[DFT-r2SCAN] diamond cubic silicon, Cd at a substitutional site, net magnetization 2 μB (q = 0), 1 μB (q = -1) (remark: the spin is unsure; the carrier changes its orbital on the way; from an extrapolated curve; such barriers missed their lab check, and real ones can be far lower): height of the crossing point above the initial-state minimum in the configuration coordinate diagram, hole capture at q = -1 = 0.54 eV
[HISS] beta-gallia, Ca-on-Ga substitution next to an O vacancy, O site: 3-fold Ga coordination, mean distance 1.91 Å, Ga site: 6-fold O coordination, mean distance 2.00 Å, net moment 1 μB (q = 0) and 0 μB (q = -1), metastable geometry for q = -1 (remark: one charge is never the lowest (negative U); such barriers missed their lab check, and real ones can be far lower): classical activation energy for electron capture at charge 0, from the CC diagram = 0.00 eV, ΔE_b for e⁻ capture (Marcus), initial charge state 0 = 0.00 eV
[DFT-HSE06] quartz (silicon dioxide) (P3_221), Hf-on-Si substitution next to interstitial F, N↑ − N↓ equivalent to 1 μB at q = 0 and 0 μB at q = -1, higher-lying local minimum at q = -1 (remark: the carrier changes its orbital on the way; such barriers missed their lab check, and real ones can be far lower): classical activation energy for electron capture at charge 0, from the CC diagram = 1.46 eV, ΔE_b for e⁻ capture (Marcus), initial charge state 0 = 2.46 eV, Marcus hole-capture barrier, q = -1 = 0.01 eV
[HISS] hexagonal lanthanum(III) oxide, C-on-O substitution, net magnetization 2 μB (q = 0), 1 μB (q = -1) (remark: the carrier changes its orbital on the way; such barriers missed their lab check, and real ones can be far lower): classical activation energy for electron capture at charge 0, from the CC diagram = 0.63 eV, ΔE_b for e⁻ capture (Marcus), initial charge state 0 = 0.64 eV
[DD-r2SCAN] anatase titania, Fe-on-Ti substitution, net magnetization 4 μB (q = 0), 5 μB (q = -1) (remark: such barriers missed their lab check, and real ones can be far lower): classical activation energy for electron capture at charge 0, from the CC diagram = 0.52 eV, ΔE_b for e⁻ capture (Marcus), initial charge state 0 = 0.59 eV
[DFT-r2SCAN] β-Si3N4 (P63/m), P on Si's site next to a vacancy of N, on the N site with 3 Si neighbours at a mean 1.74 Å, net spin 1 μB at charge -1 and 0 μB at charge -2 (remark: one charge is never the lowest (negative U); the carrier changes its orbital on the way; such barriers missed their lab check, and real ones can be far lower): classical activation energy for electron capture at charge -1, from the CC diagram = 0.00 eV, ΔE_b for e⁻ capture (Marcus), initial charge state -1 = 0.00 eV
[DD-r2SCAN] cubic gallium(III) arsenide, Se-on-As substitution next to an As vacancy, net magnetization 0 μB (q = 0), 1 μB (q = -1) (remark: one charge is never the lowest (negative U); the same atoms are lower as another defect; it has rearranged away from the named sites; one vibration describes it poorly; such barriers missed their lab check, and real ones can be far lower): classical activation energy for electron capture at charge 0, from the CC diagram = 0.09 eV
[DFT-r2SCAN] 4H-silicon carbide, P-on-C substitution next to a P-on-Si substitution, hk configuration, C(h) and Si(k) sites, total magnetic moment 1 μ_B for q = +1 and 0 μ_B for q = 0 (remark: one charge is never the lowest (negative U); such barriers missed their lab check, and real ones can be far lower): classical activation energy for electron capture at charge +1, from the CC diagram = 0.00 eV, ΔE_b for e⁻ capture (Marcus), initial charge state +1 = 0.01 eV, Marcus hole-capture barrier, q = 0 = 0.83 eV
[DFT-HSE06] HZO (HfZrO4) (Pc), Sr-on-Hf substitution, net magnetization 2 μB (q = +2), 1 μB (q = +1) (remark: the same atoms are lower as another defect; the carrier changes its orbital on the way; from an extrapolated curve; such barriers missed their lab check, and real ones can be far lower): classical activation energy for electron capture at charge +2, from the CC diagram = 2.30 eV, ΔE_b for e⁻ capture (Marcus), initial charge state +2 = 2.31 eV
[DFT-r2SCAN] rutile germanium oxide (P4_2/mnm), Fe-on-Ge substitution, N↑ − N↓ equivalent to 2 μB at q = 0 and 3 μB at q = -1, higher-lying local minimum at q = -1 (remark: a lower electronic state was found; such barriers missed their lab check, and real ones can be far lower): classical activation energy for electron capture at charge 0, from the CC diagram = 0.01 eV, ΔE_b for e⁻ capture (Marcus), initial charge state 0 = 0.00 eV, height of the crossing point above the initial-state minimum in the configuration coordinate diagram, hole capture at q = -1 = 0.15 eV, Marcus hole-capture barrier, q = -1 = 0.12 eV
[DFT-HSE06] monoclinic hafnium dioxide (P2_1/c), F-on-O substitution next to an In-on-Hf substitution, on O bonded to 3 Hf at 2.08 Å on average, magnetization 1 μB per cell at charge -1 and 0 μB per cell at charge -2 (remark: one charge is never the lowest (negative U); it has rearranged away from the named sites; one vibration describes it poorly; from an extrapolated curve; such barriers missed their lab check, and real ones can be far lower): classical activation energy for electron capture at charge -1, from the CC diagram = 0.30 eV, ΔE_b for e⁻ capture (Marcus), initial charge state -1 = 0.11 eV
[DFT-r2SCAN] monoclinic zirconium oxide, Sr-on-Zr substitution, N↑ − N↓ equivalent to 0 μB at q = 0 and 1 μB at q = -1, higher-lying local minimum at q = -1 (remark: one charge is never the lowest (negative U); one vibration describes it poorly; from an extrapolated curve; such barriers missed their lab check, and real ones can be far lower): classical activation energy for electron capture at charge 0, from the CC diagram = 0.04 eV, ΔE_b for e⁻ capture (Marcus), initial charge state 0 = 0.00 eV
[DFT-HSE06] sapphire (aluminium oxide), C-on-O substitution next to an O vacancy, N↑ − N↓ equivalent to 0 μB at q = +2 and 1 μB at q = +1, higher-lying local minimum at q = +1 (remark: it has rearranged away from the named sites; a lower electronic state was found; the carrier changes its orbital on the way; from an extrapolated curve; such barriers missed their lab check, and real ones can be far lower): height of the crossing point above the initial-state minimum in the configuration coordinate diagram, hole capture at q = +1 = 0.35 eV
[HISS] IGZO (InGaZnO4) (P2/m), Hf-on-In substitution next to a Ga vacancy, ordered-cation cell, In site, coordination number 6 (O), d_avg = 2.19 Å, M = 1 μB (q = -1), M = 0 μB (q = -2) (remark: from an extrapolated curve; such barriers missed their lab check, and real ones can be far lower): height of the crossing point above the initial-state minimum in the configuration coordinate diagram, hole capture at q = -2 = 0.13 eV
[DFT-HSE06] wurtzite aluminum nitride, Si-on-Al substitution next to a N vacancy, net magnetization 0 μB (q = -2), 1 μB (q = -3) (remark: one charge is never the lowest (negative U); one vibration describes it poorly; such barriers missed their lab check, and real ones can be far lower): classical activation energy for electron capture at charge -2, from the CC diagram = 0.15 eV, ΔE_b for e⁻ capture (Marcus), initial charge state -2 = 0.09 eV
[HISS] antiferrodistortive strontium titanium oxide, Ti vacancy, net magnetization 1 μB (q = -3), 0 μB (q = -4) (remark: one charge is never the lowest (negative U); depends on the cell's size; may include a distortion of the host itself; such barriers missed their lab check, and real ones can be far lower): classical activation energy for electron capture at charge -3, from the CC diagram = 0.19 eV
[DD-r2SCAN] wurtzite GaN (P63mc), B on Ga's site next to Fe on Ga's site, net spin 5 μB at charge 0 and 4 μB at charge -1 (remark: such barriers missed their lab check, and real ones can be far lower): classical activation energy for electron capture at charge 0, from the CC diagram = 0.02 eV, ΔE_b for e⁻ capture (Marcus), initial charge state 0 = 0.02 eV, Marcus hole-capture barrier, q = -1 = 2.41 eV
[DD-r2SCAN] B1 magnesia, Rh-on-Mg substitution, net magnetization 1 μB (q = +2), 0 μB (q = +1) (remark: the carrier changes its orbital on the way; from an extrapolated curve; such barriers missed their lab check, and real ones can be far lower): height of the crossing point above the initial-state minimum in the configuration coordinate diagram, hole capture at q = +1 = 0.04 eV
[DD-r2SCAN] zinc-blende GaP (F-43m), Pt on Ga's site, net spin 0 μB at charge -1 and 1 μB at charge -2 (remark: the spin is unsure; a lower electronic state was found; the carrier changes its orbital on the way; such barriers missed their lab check, and real ones can be far lower): classical activation energy for electron capture at charge -1, from the CC diagram = 0.90 eV, ΔE_b for e⁻ capture (Marcus), initial charge state -1 = 0.39 eV
[HISS] zircon-type hafnium orthosilicate, Ge-on-Hf substitution, net magnetization 1 μB (q = -1), 0 μB (q = -2) (remark: one charge is never the lowest (negative U); such barriers missed their lab check, and real ones can be far lower): classical activation energy for electron capture at charge -1, from the CC diagram = 0.65 eV, ΔE_b for e⁻ capture (Marcus), initial charge state -1 = 0.71 eV, Marcus hole-capture barrier, q = -2 = 1.30 eV
[DFT-HSE06] cubic boron arsenide, Bi-on-B substitution, net magnetization 0 μB (q = +2), 1 μB (q = +1) (remark: such barriers missed their lab check, and real ones can be far lower): height of the crossing point above the initial-state minimum in the configuration coordinate diagram, hole capture at q = +1 = 0.93 eV, Marcus hole-capture barrier, q = +1 = 0.91 eV